Formula; Case; Method; Remark; Result
reaction HfCpNCl* → HfNCl* + (Cp)* on Hf/N-terminated HfN(100); -; harmonic transition-state theory on RPBE//rev-vdW-DF2; "the saddle has no imaginary mode on a rigid slab; close to its periodic image, so may depend on the cell's size; the barrier may be too low, as DFT didn't follow the whole path; DFT didn't follow the whole path"; "log10(kf/s⁻¹) at 200 °C -4.2; log10(kf/s⁻¹) at 300 °C -1.2; log10(kf/s⁻¹) at 400 °C 0.9; base-10 logarithm of the per-site reverse rate constant in s⁻¹ at 300 °C and unit coverages 3.6"
elementary reaction SiCl₄* → SiCl₃* + Cl* on Si-terminated MoSi₂(112) (tetragonal phase) at a preadsorbed Si coverage of 16.9 nm⁻²; 1.24 nm² of surface per periodic cell; harmonic transition-state theory on optB88-vdW//rev-vdW-DF2; "the same calculation in rev-vdW-DF2 missed its lab check on clean surfaces' barriers; the surface itself rearranges; the layer rearranges into a lower form than its reference; the layer has a lower arrangement that the search missed; counts from the reactant's rearranged layer; DFT didn't follow the whole path; may be too fast, as any rise to the separated fragments isn't counted"; "log10(kf/s⁻¹) at 200 °C 7.8; log10(kf/s⁻¹) at 300 °C 8.6; log10(kf/s⁻¹) at 400 °C 9.1"
surface reaction Al(C₂H₅)₂(CH₃O)* → Al(C₂H₅)(CH₃O)* + C₂H₅* over Al-terminated D0_23-ZrAl₃(110); -; harmonic transition-state theory on optB88-vdW//rev-vdW-DF2; the same calculation in rev-vdW-DF2 missed its lab check on barriers; "log10(kf/s⁻¹) at 200 °C 11.6; log10(kf/s⁻¹) at 300 °C 11.8; log10(kf/s⁻¹) at 400 °C 11.8; base-10 logarithm of the per-site reverse rate constant in s⁻¹ at 300 °C and unit coverages 9.2; log10 of the reactive sticking coefficient at 300 °C 0.0"
*SiICH₂CHCH₂ → *SiCH₂CHCH₂ + *I on the Co/Si-terminated CoSi₂(110) facet; -; harmonic transition-state theory on rev-vdW-DF2; "this method missed its lab check on barriers; the surface itself rearranges"; "log10(kf/s⁻¹) at 200 °C 7.3; log10(kf/s⁻¹) at 300 °C 8.2; log10(kf/s⁻¹) at 400 °C 8.8"
reaction Ru(cyclo[C(C(CH3)2)CHCHC(CH3)CHCH])(chd)* → Ru(chd)* + cyclo[C(C(CH3)2)CHCHC(CH3)CHCH]* on Ru(10-11); chd: 1,3-cyclohexadiene; harmonic transition-state theory on rev-vdW-DF2; "this method missed its lab check on barriers; an adsorbate's ring lies on the surface, and has nearly left its metal; the saddle has no imaginary mode on a rigid slab; the barrier may be too low, as DFT didn't follow the whole path"; "log10(kf/s⁻¹) at 200 °C 6.2; log10(kf/s⁻¹) at 300 °C 7.3; base-10 logarithm of the per-site reverse rate constant in s⁻¹ at 300 °C and unit coverages 3.3"
reaction Cu(hfac)(vtms)* → Cu(CF3C(O)CC(CF3)O)(vtms)* + H* on Al-terminated θ-CuAl2(001) precovered with 21.9 Cu per nm²; 1.83 nm² cell, hfac: hexafluoroacetylacetonate, vtms: vinyltrimethylsilane, SiC5H12; harmonic transition-state theory on optB88-vdW//rev-vdW-DF2; "the same calculation in rev-vdW-DF2 missed its lab check on clean surfaces' barriers; the surface itself rearranges; the layer rearranges into a lower form than its reference; it may split as it lands; counts from the reactant's rearranged layer; the top may be too high, as its layer is in a higher form than the reactant's; the layer is metastable; may be too fast, as any rise to the separated fragments isn't counted"; "log10(kf/s⁻¹) at 200 °C -5.5; log10(kf/s⁻¹) at 300 °C -2.3; log10(kf/s⁻¹) at 400 °C -0.1"
the reaction Al(Me-amd)* → Al* + Me-amd* on Co(0001); Me-amd: N,N'-dimethylacetamidinate; harmonic transition-state theory on r2SCAN+rVV10//rev-vdW-DF2; the same calculation in rev-vdW-DF2 missed its lab check on barriers; "log10(kf/s⁻¹) at 200 °C -3.7; log10(kf/s⁻¹) at 300 °C -1.2; log10(kf/s⁻¹) at 400 °C 0.6; base-10 logarithm of the per-site reverse rate constant in s⁻¹ at 300 °C and unit coverages 9.2"
reaction Ni(iPr-dad)2* → Ni(iPr-dad)* + iPr-dad* on Al/Ni-terminated NiAl(110) precovered with 0.6 iPr-dad per nm²; 1.64 nm² cell, iPr-dad: 1,4-diisopropyl-1,4-diazabutadiene; harmonic transition-state theory on RPBE//rev-vdW-DF2; "the path may rise further; only an estimate, as no saddle converged; may be too fast, as any rise to the separated fragments isn't counted; the reactant is unbound in this method, so this means little"; "log10(kf/s⁻¹) at 200 °C -13.4; log10(kf/s⁻¹) at 300 °C -9.2; log10(kf/s⁻¹) at 400 °C -6.2"
scission of W(CH₃)₆* into W(CH₃)₅* and CH₃* on Si-terminated WSi₂ (112) in its tetragonal form, precovered with 3.2 N(CH₃)₂ per nm²; 1.24 nm² of surface per periodic cell; harmonic transition-state theory on RPBE//rev-vdW-DF2; "may be too fast, as any rise to the separated fragments isn't counted; the reactant is unbound in this method, so this means little"; "log10(kf/s⁻¹) at 200 °C 5.7; log10(kf/s⁻¹) at 300 °C 6.9; log10(kf/s⁻¹) at 400 °C 7.8"
elementary step SiH₂Cl₂* → SiHCl₂* + H* on the Si-precovered (7.6 per nm²) Si-terminated IrSi(011) surface, axes b < a < c; 1.57 nm² of surface per periodic cell; harmonic transition-state theory on r2SCAN+rVV10//rev-vdW-DF2; the same calculation in rev-vdW-DF2 missed its lab check on clean surfaces' barriers; "log10(kf/s⁻¹) at 200 °C 10.6; log10(kf/s⁻¹) at 300 °C 10.8; log10(kf/s⁻¹) at 400 °C 10.9; log10 of the reactive sticking coefficient at 300 °C -1.3"
the reaction (CH3)3CNH2* → CH3C(CH2)(CH3)NH2* + H* on Ir(111) precovered with 1.9 (MeCp) per nm²; 1.61 nm² cell; harmonic transition-state theory on RPBE//rev-vdW-DF2; "may be too fast, as any rise to the separated fragments isn't counted; the reactant is unbound in this method, so this means little"; "log10(kf/s⁻¹) at 200 °C 0.8; log10(kf/s⁻¹) at 300 °C 2.8; log10(kf/s⁻¹) at 400 °C 4.2"
the reaction acac* + N2H4* → Hacac* + NH2NH* on Pt(111); Hacac: acetylacetone (enol), acac: acetylacetonate; harmonic transition-state theory on rev-vdW-DF2; "this method missed its lab check on barriers; a lower minimum lies just before the saddle"; "log10 k_fwd (s⁻¹ per site, unit coverages) at 200 °C 11.5; log10 k_fwd (s⁻¹ per site, unit coverages) at 300 °C 11.5; log10 k_fwd (s⁻¹ per site, unit coverages) at 400 °C 11.5"
Al(C₂H₅)₃* → Al(C₂H₅)₂* + C₂H₅* on RuAl(100) with Al termination and a PF₃ precoverage of 1.9 per nm²; 1.07 nm² of surface per periodic cell; harmonic transition-state theory on rev-vdW-DF2; "this method missed its lab check on clean surfaces' barriers; an adsorbed state may be short-lived; no saddle, and the path may rise further; may be too fast, as any rise to the separated fragments isn't counted"; "log10(kf/s⁻¹) at 200 °C 6.4; log10(kf/s⁻¹) at 300 °C 7.5; log10(kf/s⁻¹) at 400 °C 8.2"
dissociation of adsorbed SiH₂Cl₂ into adsorbed SiHCl₂ and H on the Br-covered, Si-terminated Mo₃Si(110) surface (7.4 Br nm⁻²); 1.35 nm² of surface per periodic cell; harmonic transition-state theory on RPBE//rev-vdW-DF2; "the saddle has no imaginary mode on a rigid slab; the layer rearranges into a higher form than its reference, and a lower one may exist; the reactant is unbound in this method, so this means little"; "log10(kf/s⁻¹) at 200 °C -10.4; log10(kf/s⁻¹) at 300 °C -6.6; log10(kf/s⁻¹) at 400 °C -3.9"
the reaction SiH3F* → SiH3* + F* on Si-terminated HfSi(210) (axes b < c < a); -; harmonic transition-state theory on optB88-vdW//rev-vdW-DF2; the same calculation in rev-vdW-DF2 missed its lab check on barriers; "log10(kf/s⁻¹) at 200 °C 7.4; log10(kf/s⁻¹) at 300 °C 8.3; log10(kf/s⁻¹) at 400 °C 9.0; base-10 logarithm of the per-site reverse rate constant in s⁻¹ at 300 °C and unit coverages 5.3; log10 of the reactive sticking coefficient at 300 °C 0.0"
Mo(N(CH₃)₂)4* → Mo(N(CH₃)₂)3* + N(CH₃)₂* on O-precovered Mo(321) (10.8 O nm⁻²); 1.67 nm² of surface per periodic cell; harmonic transition-state theory on RPBE//rev-vdW-DF2; "the layer rearranges into a higher form than its reference, and a lower one may exist; the barrier may be far too high, as the path may not begin at the reactant's lowest pose; may be too fast, as any rise to the separated fragments isn't counted"; "log10(kf/s⁻¹) at 200 °C 4.9; log10(kf/s⁻¹) at 300 °C 6.3; log10(kf/s⁻¹) at 400 °C 7.3"
transfer of one hydrogen atom from SiHCl₃* to the surface, leaving SiCl₃*, on Cl-modified CoSi(100) (Co/Si-terminated, 8.5 preadsorbed Cl/nm²); 1.17 nm² of surface per periodic cell; harmonic transition-state theory on rev-vdW-DF2; "this method missed its lab check on clean surfaces' barriers; the surface itself rearranges; the layer rearranges into a higher form than its reference, and a lower one may exist; may be too fast, as any rise to the separated fragments isn't counted"; "log10(kf/s⁻¹) at 200 °C -7.8; log10(kf/s⁻¹) at 300 °C -4.4; log10(kf/s⁻¹) at 400 °C -2.0"
loss of one H atom from adsorbed NHNH to the Rh(100) surface, leaving NHN* and H*; -; harmonic transition-state theory on optB88-vdW//rev-vdW-DF2; the same calculation in rev-vdW-DF2 missed its lab check on barriers; "log10(kf/s⁻¹) at 200 °C 2.6; log10(kf/s⁻¹) at 300 °C 4.5; log10(kf/s⁻¹) at 400 °C 5.9; base-10 logarithm of the per-site reverse rate constant in s⁻¹ at 300 °C and unit coverages 3.8; log10 of the reactive sticking coefficient at 300 °C 0.0"
reaction Ni(tmeda)Cl* + Al(CH3)3Cl* → Ni(tmeda)(CH3)Cl* + Al(CH3)2Cl* on Al-terminated Ni2Al3(10-11); tmeda: tetramethylethylenediamine; harmonic transition-state theory on RPBE//rev-vdW-DF2; -; "log10 k_fwd (s⁻¹ per site, unit coverages) at 200 °C -3.3; log10 k_fwd (s⁻¹ per site, unit coverages) at 300 °C -0.5; log10 k_fwd (s⁻¹ per site, unit coverages) at 400 °C 1.4"
decomposition of SiH₃N(CH₃)₂* to SiH₂N(CH₃)₂* + H* on Ni/Si-terminated NiSi(111) preloaded with 1.9 (Cp)/nm²; 1.54 nm² of surface per periodic cell; harmonic transition-state theory on RPBE//rev-vdW-DF2; "an adsorbed state may be short-lived; the saddle has no imaginary mode on a rigid slab; the saddle is mainly another motion than the bond's breaking; may be too fast, as any rise to the separated fragments isn't counted; the reactant is unbound in this method, so this means little"; "log10(kf/s⁻¹) at 200 °C 10.8; log10(kf/s⁻¹) at 300 °C 11.1; log10(kf/s⁻¹) at 400 °C 11.3"
SiH₂Cl–Cl bond-breaking step SiH₂Cl₂* → SiH₂Cl* + Cl* on Si-terminated NbSi₂(101̄2) with 7.8 CH₃ nm⁻² preadsorbed; 1.53 nm² of surface per periodic cell; harmonic transition-state theory on rev-vdW-DF2; "this method missed its lab check on clean surfaces' barriers; the surface itself rearranges; it may split as it lands; the layer rearranges into a higher form than its reference, and a lower one may exist; may include a further rebuilding of the surface"; "log10(kf/s⁻¹) at 200 °C 1.4; log10(kf/s⁻¹) at 300 °C 3.0; log10(kf/s⁻¹) at 400 °C 4.1"
*SiClI₂ → *SiI₂ + *Cl on the Si/Ti-terminated Ti₅Si₃(0001) facet; -; harmonic transition-state theory on RPBE//rev-vdW-DF2; "the program warned about an electronic state; an earlier saddle may be higher; further bonds break past the saddle"; "log10(kf/s⁻¹) at 200 °C 8.5; log10(kf/s⁻¹) at 300 °C 9.2; log10(kf/s⁻¹) at 400 °C 9.7; base-10 logarithm of the per-site reverse rate constant in s⁻¹ at 300 °C and unit coverages -2.3"
the reaction TiCl4* + SiCl3* → TiCl3* + SiCl4* on Si/Ti-terminated C54-TiSi2(131) (axes a < b < c); -; harmonic transition-state theory on rev-vdW-DF2; "this method missed its lab check on barriers; further bonds break past the saddle"; "log10 k_fwd (s⁻¹ per site, unit coverages) at 200 °C -3.3; log10 k_fwd (s⁻¹ per site, unit coverages) at 300 °C -0.5; log10 k_fwd (s⁻¹ per site, unit coverages) at 400 °C 1.5; base-10 logarithm of the per-site reverse rate constant in s⁻¹ at 300 °C and unit coverages 12.4"
the reaction ZrCp2Cl* → ZrCp2* + Cl* on Si-terminated ZrSi2(021) (axes c < a < b); -; harmonic transition-state theory on optB88-vdW//rev-vdW-DF2; the same calculation in rev-vdW-DF2 missed its lab check on barriers; "log10(kf/s⁻¹) at 200 °C 5.0; log10(kf/s⁻¹) at 300 °C 6.3; log10(kf/s⁻¹) at 400 °C 7.3; base-10 logarithm of the per-site reverse rate constant in s⁻¹ at 300 °C and unit coverages 3.7"